Simulation summary

| Crystal | Symmetry | Case | Functional | Remark | Substitution energy [eV] |
|---|---|---|---|---|---|
| orthorhombic Hf$_4$TiC$_2$N$_3$ | Immm | P replacing C (PC), 1 in 6 | DFT-r2SCAN | - | 1.9 |
| trigonal ordered Hf$_{0.8}$Zr$_{0.2}$S$_2$ | P$\bar{3}$m1 | Ta replacing Hf (TaHf) (site 2 of 2), 1 in 12 | DFT (LDA) | doubtful: it includes the strain energy of another functional's geometry | 2.0 |
| cubic Fe$_{11}$Si$_5$ | Pm$\bar{3}$m | Cd replacing Fe (CdFe) (next to 8 Fe), 1 in 22 | SevenNet-0 (machine-learned potential) | - | 2.7 |
| TiMoAlN | P63mc | Sb substituting for Mo, 1 in 8 | mBEEF | doubtful: it includes the strain energy of another functional's geometry | 3.5 |
| tetragonal V$_5$S$_4$ | I4/m | Sn replacing vanadium ($\mathrm{Sn_{V}}$) (7-fold site), 1 in 15 | DFT-PBEsol | - | 5.0 |
| L12 CrPd3 | Pm-3m | Co substituting for Cr, 1 in 8 | DFT-PBEsol | - | 0.9 |
| trigonal YPt$_6$B$_2$ | P$\bar{3}$1m | Cl replacing B (ClB), 1 in 6 | DFT-PBEsol | - | 1.1 |
| monoclinic Al$_2$B$_3$As$_3$Sb$_2$ | C2 | Sn replacing Al (SnAl) (site 2 of 2), 1 in 10 | SCAN+rVV10 | doubtful: it includes the strain energy of another functional's geometry | 1.9 |
| monoclinic TeO$_2$ | C2/c | Se replacing Te (SeTe), 1 in 8 | DFT-HSE06 | doubtful: it includes the strain energy of another functional's geometry | 1.3 |
| hexagonal Ti$_2$TaZn$_6$ | P6/mmm | Mg replacing Zn (MgZn), 1 in 18 | SevenNet-l3i5 (machine-learned potential) | - | 0.6 |
| orthorhombic ZrSnS$_3$Se | Imm2 | Ga replacing Sn (GaSn), 1 in 4 | DFT-PBEsol | - | 0.2 |
| orthorhombic WO$_3$ | P2$_1$2$_1$2$_1$ | S replacing O (SO) (site 3 of 3), 1 in 24 | DFT-HSE06 | - | 3.7 |